r²SCAN on r²SCAN+rVV10 geometries predicts that a surface Mo atom (bonded to O and 10 Mo, and to Cl of the adsorbate; 1.1 Å below the adsorbate-free surface's top heavy atom) beside intact adsorbed MoOCl4 on Mo(110), with half a layer of O in threefold hollows (2×1) (coverage 0.89 per nm²) (remark: partly dissociated, with a bond stretched by over 18%; at best metastable, as a reacted form is lower) has a Bader charge of Mo (ground state) of 0.53 e and a Bader charge of Mo (with the core hole, counting its charge) of 0.09 e.